DFT results

BaMnGa₂Ge in No. 123, -1.2% biaxial strain in the (100) plane / MACE-MPA-0 (machine-learned potential) (remark: without LO-TO splitting) / top optical phonon: 297 cm-1
LaNiBi in No. 216, +1.2% shear strain between [001] and [110] / LDA (remark: without LO-TO splitting) / top optical phonon: 150 cm-1
K₂HOCl in No. 11, -1% uniaxial strain along [001] / r2SCAN (remark: without LO-TO splitting) / top optical phonon: 3777 cm-1
Ba₄Ge₃O₁₀ in No. 139 / MACE-MPA-0 (machine-learned potential) (remark: without LO-TO splitting) / top optical phonon: 536 cm-1
Mn7Ir in I4/mmm / SevenNet-0 (machine-learned potential) (remark: without LO-TO splitting) / top optical phonon: 346 cm-1
LaIrAl₃ in No. 107, on the lattice of LaIrGa3 / r2SCAN (remark: without LO-TO splitting) / top optical phonon: 354 cm-1
Ga2InAsSb2 in Imm2 / r2SCAN (remark: without LO-TO splitting) / top optical phonon: 229 cm-1
beta-molybdenum monoboride, +2.4% biaxial strain in the (100) plane / MACE-MPA-0 (machine-learned potential) (remark: without LO-TO splitting) / top optical phonon: 614 cm-1
TiHfB2 in Amm2 / HSE06 (remark: without LO-TO splitting) / top optical phonon: 712 cm-1
Ca₂Ge₂PAs₃ in No. 5 / PET-OMAD-S (machine-learned potential) (remark: without LO-TO splitting) / top optical phonon: 381 cm-1
NaCdTeI in No. 160 / PET-OMAD-S (machine-learned potential) (remark: without LO-TO splitting) / top optical phonon: 144 cm-1
Al₂Sn₂Se₃S in No. 42, -1.5% uniaxial strain along [010] / PBEsol (remark: without LO-TO splitting) / top optical phonon: 437 cm-1
Pt5GaP in P4/mmm, -3% uniaxial strain along [110] / HSE06 (remark: without LO-TO splitting) / top optical phonon: 377 cm-1
Zr₂FeIn in No. 123 / HSE06 (remark: doubtful: it relaxed to a cell whose proportions differ from the given one's by over 8%; without LO-TO splitting) / top optical phonon: 178 cm-1
L12 CrPt₃ in No. 221, +1.5% biaxial strain in the (110) plane / r2SCAN (remark: without LO-TO splitting) / top optical phonon: 208 cm-1
Ta₂NiIrPt₂Zn₂ in No. 21 / PBEsol (remark: without LO-TO splitting) / top optical phonon: 226 cm-1
In3As2 in R-3m / PBEsol (remark: without LO-TO splitting) / top optical phonon: 146 cm-1
CaZnGa₂Al in No. 119 / PET-OMAD-S (machine-learned potential) (remark: without LO-TO splitting) / top optical phonon: 264 cm-1
Mg₇S₅SeTe in No. 160 / MACE-MPA-0 (machine-learned potential) (remark: without LO-TO splitting) / top optical phonon: 360 cm-1
Hf₄RhIn in No. 123, -1.2% biaxial strain in the (001) plane / PBEsol (remark: without LO-TO splitting) / top optical phonon: 168 cm-1
tellurium disulfide in No. 92 / r2SCAN (remark: without LO-TO splitting) / top optical phonon: 352 cm-1
Ta₄Mo in No. 166, +0.75% uniaxial strain along [11-20] / r2SCAN (remark: without LO-TO splitting) / top optical phonon: 210 cm-1
3R-niobium(IV) selenide / HSE06+D3(BJ) (remark: without LO-TO splitting) / top optical phonon: 307 cm-1
BaCa₂Sb₂ in No. 164 / LDA (remark: without LO-TO splitting) / top optical phonon: 189 cm-1
Mg2Cd3S3Te2 in R3m, +0.8% uniaxial strain along [11-20] / PBEsol (remark: without LO-TO splitting) / top optical phonon: 361 cm-1
ZnIn₄Sb₄S in No. 160 / r2SCAN (remark: without LO-TO splitting) / top optical phonon: 299 cm-1
InAl₂As₃ in No. 44, -3.6% biaxial strain in the (001) plane, other dimensions held / GFN1-xTB (tight binding) (remark: without LO-TO splitting) / top optical phonon: 446 cm-1
Ba₃Be₂As₄ in No. 12 / PBEsol (remark: without LO-TO splitting) / top optical phonon: 430 cm-1
BeHgZnSe₃ in No. 44 / PET-OMAD-S (machine-learned potential) (remark: without LO-TO splitting) / top optical phonon: 484 cm-1
Sc₆Ag₄AlIn in No. 139 / PET-OMat-S (machine-learned potential) (remark: without LO-TO splitting) / top optical phonon: 267 cm-1
BaVAsO₆ in No. 149 / PET-OMAD-S (machine-learned potential) (remark: without LO-TO splitting) / top optical phonon: 699 cm-1
Rh₂CuTi₃ in No. 65 / PET-OMat-S (machine-learned potential) (remark: without LO-TO splitting) / top optical phonon: 252 cm-1